Computed values

transition-state theory on RPBE//r2SCAN+rVV10 gives the etch step (*Si)GeH(OH)2 → *SiH + Ge(OH)2(g) (Ge(OH)2 leaving) on Si(111), with one H on each top Si atom (1.15 nm² cell) (remark: r2SCAN+rVV10 missed its lab check on barriers) a log10(k/s⁻¹) for barrier crossing at 25 °C of -13.2, a log10(k/s⁻¹) for barrier crossing at 250 °C of -2.0 and a log10(k/s⁻¹) for barrier crossing at 600 °C of 4.0.